Task: estimate the ωB97M-V/SMD//B3LYP-D4 result for Si(OH)₃-CH₃ in water (prior to attack on the bond marked by the dash).
Answer: WBI(Si–C_leaving) 0.79, IAO partial charge of the central Si 1.86 e, IAO charge q(C) of the leaving atom -0.95 e, HOMO energy -11.130 eV and E(LUMO) (may correspond to a diffuse state) 0.699 eV

Q: What does ωB97M-V/SMD//B3LYP-D4 give for the first transition state in the aqueous cleavage of the Si-C bond of Si(OH)F2-CH3 (a cluster model of a low-k organosilicate) by F⁻ (3 further explicit waters, etchant at 1 mol/L, associative path; at this point: Si-F forms)?
A: The WBI(Si–C_leaving) is 0.80, the IAO partial charge of the central Si is 1.92 e, the IAO charge q(C) of the leaving atom is -0.94 e and the Wiberg index for the partially formed Si-F bond is 0.18.

Task: estimate the ωB97M-V/SMD//B3LYP-D4 result for the transition state in the aqueous cleavage of the Si-C bond of Si(CH2SiH3)(OH)2-CH2SiH3 (a cluster model of SiC or SiCO) by water (3 further explicit waters, in pure water, direct path with no adduct; at this point: Si-O forms, Si-C breaks and 4 H transfers).
Answer: WBI(Si–C_leaving) 0.17, IAO partial charge of the central Si 1.78 e, IAO charge q(C) of the leaving atom -1.22 e and Wiberg index for the partially formed Si-O bond 0.65

Task: estimate the ωB97M-V/SMD//B3LYP-D4 result for the first intermediate in the aqueous cleavage of the Si-C bond of Si(OH)3-CH2SiH3 (a cluster model of SiC or SiCO) by H3PO4 (3 further explicit waters, etchant at 1 mol/L, dissociative path; at this point: with the bond whole).
Answer: WBI(Si–C_leaving) 0.39, IAO partial charge of the central Si 1.95 e and IAO charge q(C) of the leaving atom -1.04 e

Q: What does ωB97M-V/SMD//B3LYP-D4 give for the intermediate in the aqueous cleavage of the Si-C bond of Si(OH)3-CH3 (a cluster model of a low-k organosilicate) by HF (3 further explicit waters, etchant at 1 mol/L, associative path; at this point: adduct)?
A: The WBI(Si–C_leaving) is 0.77, the IAO partial charge of the central Si is 1.82 e, the IAO charge q(C) of the leaving atom is -0.92 e and the Si–F Wiberg index for the newly created bond is 0.45.

Q: What does ωB97M-V/SMD//B3LYP-D4 give for the second transition state in the aqueous cleavage of the Si-C bond of Si(OH)2F-CH2SiH3 (a cluster model of SiC or SiCO) by water (3 further explicit waters, in pure water, associative path; at this point: Si-C breaks and 3 H transfers)?
A: The WBI(Si–C_leaving) is 0.37, the IAO partial charge of the central Si is 1.90 e and the IAO charge q(C) of the leaving atom is -1.14 e.

Task: estimate the ωB97M-V/SMD//B3LYP-D4 result for the first transition state in the aqueous cleavage of the Si-C bond of Si(OH)3-CH=CH2 (a cluster model of a low-k film, as made or after a plasma) by OH⁻ (3 further explicit waters, etchant at 1 mol/L, associative path; at this point: Si-O forms).
Answer: WBI(Si–C_leaving) 0.76, IAO partial charge of the central Si 1.77 e, IAO charge q(C) of the leaving atom -0.59 e and Wiberg index for the partially formed Si-O bond 0.23

Q: What does ωB97M-V/SMD//B3LYP-D4 give for the intermediate in the aqueous cleavage of the Si-C bond of Si(OH)3-CH2SiH3 (a cluster model of SiC or SiCO) by F⁻ (4 further explicit waters, etchant at 1 mol/L, associative path; at this point: adduct)?
A: The WBI(Si–C_leaving) is 0.72, the IAO partial charge of the central Si is 1.81 e, the IAO charge q(C) of the leaving atom is -1.12 e and the Si–F Wiberg index for the newly created bond is 0.45.

Q: What does ωB97M-V/SMD//B3LYP-D4 give for the transition state in the aqueous cleavage of the Si-C bond of Si(CH3)2(OH)-CH3 (a cluster model of a low-k organosilicate) by OH⁻ (3 further explicit waters, etchant at 1 mol/L, direct path with no adduct; at this point: Si-O forms, Si-C breaks and H transfer)?
A: The WBI(Si–C_leaving) is 0.26, the IAO partial charge of the central Si is 1.63 e, the IAO charge q(C) of the leaving atom is -1.04 e and the Wiberg index for the partially formed Si-O bond is 0.64.

Q: What does ωB97M-V/SMD//B3LYP-D4 give for the transition state in the aqueous cleavage of the Si-C bond of SiF3-CH3 (a cluster model of a low-k organosilicate) by HF (no further explicit waters, etchant at 1 mol/L, direct path with no adduct; at this point: Si-F forms, Si-C breaks and H transfer)?
A: The WBI(Si–C_leaving) is 0.56, the IAO partial charge of the central Si is 2.06 e, the IAO charge q(C) of the leaving atom is -0.94 e and the Wiberg index for the partially formed Si-F bond is 0.35.

Q: What does ωB97M-V/SMD//B3LYP-D4 give for the intermediate in the aqueous cleavage of the Si-C bond of Si(OH)3-CH2CH2SiH3 (a cluster model of SiC or SiCO) by OH⁻ (3 further explicit waters, etchant at 1 mol/L, associative path; at this point: adduct)?
A: The WBI(Si–C_leaving) is 0.71, the IAO partial charge of the central Si is 1.77 e and the IAO charge q(C) of the leaving atom is -0.72 e.

Q: What does ωB97M-V/SMD//B3LYP-D4 give for Si(OH)₃-CH₂NH₂ in water (prior to attack on the bond marked by the dash)?
A: The WBI(Si–C_leaving) is 0.76, the IAO partial charge of the central Si is 1.86 e, the IAO charge q(C) of the leaving atom is -0.59 e, the HOMO energy is -9.336 eV and the E(LUMO) (may correspond to a diffuse state) is 0.728 eV.

Q: What does ωB97M-V/SMD//B3LYP-D4 give for the first transition state in the aqueous cleavage of the Si-C bond of Si(OH)3-CH2NH2 (a cluster model of a low-k film, as made or after a plasma) by HF2⁻ (3 further explicit waters, etchant at 1 mol/L, associative path; at this point: Si-F forms)?
A: The WBI(Si–C_leaving) is 0.72, the IAO partial charge of the central Si is 1.81 e, the IAO charge q(C) of the leaving atom is -0.58 e and the Wiberg index for the partially formed Si-F bond is 0.20.

Task: estimate the ωB97M-V/SMD//B3LYP-D4 result for the intermediate in the aqueous cleavage of the Si-C bond of Si(CH2SiH3)2F-CH2SiH3 (a cluster model of SiC or SiCO) by OH⁻ (3 further explicit waters, etchant at 1 mol/L, associative path; at this point: adduct).
Answer: WBI(Si–C_leaving) 0.79, IAO partial charge of the central Si 1.54 e, IAO charge q(C) of the leaving atom -1.06 e and Si–O Wiberg index for the newly created bond 0.48

Task: estimate the ωB97M-V/SMD//B3LYP-D4 result for the first transition state in the aqueous cleavage of the Si-C bond of Si(OH)3-CH3 (a cluster model of a low-k organosilicate) by F⁻ with NH4⁺ (3 further explicit waters, etchant at 1 mol/L, its parts already together, associative path; at this point: Si-F forms).
Answer: WBI(Si–C_leaving) 0.79, IAO partial charge of the central Si 1.82 e, IAO charge q(C) of the leaving atom -0.93 e and Wiberg index for the partially formed Si-F bond 0.19

Task: estimate the ωB97M-V/SMD//B3LYP-D4 result for the second transition state in the aqueous cleavage of the Si-C bond of Si(OH)F2-CH3 (a cluster model of a low-k organosilicate) by OH⁻ (3 further explicit waters, etchant at 1 mol/L, associative path; at this point: Si-C breaks and 2 H transfers).
Answer: WBI(Si–C_leaving) 0.24, IAO partial charge of the central Si 1.96 e and IAO charge q(C) of the leaving atom -0.98 e

Task: estimate the ωB97M-V/SMD//B3LYP-D4 result for the intermediate in the aqueous cleavage of the Si-C bond of Si(OH)F2-CH3 (a cluster model of a low-k organosilicate) by water (3 further explicit waters, in pure water, associative path; at this point: adduct).
Answer: WBI(Si–C_leaving) 0.79, IAO partial charge of the central Si 1.89 e and IAO charge q(C) of the leaving atom -0.94 e

Q: What does ωB97M-V/SMD//B3LYP-D4 give for the first transition state in the aqueous cleavage of the Si-C bond of Si(OH)3-C(SiH3)3 (a cluster model of SiC or SiCO) by F⁻ (3 further explicit waters, etchant at 1 mol/L, associative path; at this point: Si-F forms)?
A: The WBI(Si–C_leaving) is 0.67, the IAO partial charge of the central Si is 1.79 e, the IAO charge q(C) of the leaving atom is -1.44 e and the Wiberg index for the partially formed Si-F bond is 0.25.

Task: estimate the ωB97M-V/SMD//B3LYP-D4 result for the second transition state in the aqueous oxidation of the Si-C bond of SiF3-CH3 (a cluster model of a low-k organosilicate) by peracetic acid (3 further explicit waters, etchant at 1 mol/L, multistep oxidation; at this point: C-O forms, Si-C breaks and O-O breaks) (remark: probably too high, as this functional overestimates saddles with a long O-O bond).
Answer: WBI(Si–C_leaving) 0.49, IAO partial charge of the central Si 1.90 e and IAO charge q(C) of the leaving atom -0.79 e

Task: estimate the ωB97M-V/SMD//B3LYP-D4 result for the first transition state in the aqueous cleavage of the Si-C bond of Si(OSiH3)3-CH3 (a cluster model of a low-k organosilicate) by water (helped by ethylenediamine) (3 further explicit waters, etchant at 1 mol/L, associative path; at this point: Si-O forms and H transfer).
Answer: WBI(Si–C_leaving) 0.80, IAO partial charge of the central Si 1.76 e, IAO charge q(C) of the leaving atom -0.91 e and Wiberg index for the partially formed Si-O bond 0.30

Q: What does ωB97M-V/SMD//B3LYP-D4 give for the first transition state in the aqueous cleavage of the Si-C bond of Si(OSiH3)(OH)2-CH3 (a cluster model of a low-k organosilicate) by acid hydrolysis with H3O⁺ (3 further explicit waters, etchant at 1 mol/L, dissociative path; at this point: Si-C breaks and H transfer)?
A: The WBI(Si–C_leaving) is 0.45, the IAO partial charge of the central Si is 1.93 e and the IAO charge q(C) of the leaving atom is -0.92 e.

Q: What does ωB97M-V/SMD//B3LYP-D4 give for the second transition state in the aqueous cleavage of the Si-C bond of Si(OH)3-CH2SiH3 (a cluster model of SiC or SiCO) by water (3 further explicit waters, in pure water, associative path; at this point: Si-C breaks and 2 H transfers)?
A: The WBI(Si–C_leaving) is 0.17, the IAO partial charge of the central Si is 1.90 e and the IAO charge q(C) of the leaving atom is -1.23 e.